DFT results

DFT (r2SCAN) run on hexagonal CGe3V5 (P6_3/mcm, No. 193), (11-22) face finished: work function = 4.38 eV
Meep, on r2SCAN+rVV10 run on orthorhombic BiCdNa (Pnma, No. 62) finished: wire-grid extinction ratio at 193 nm = 6.2 dB, wire-grid transmittance at 193 nm = 25 %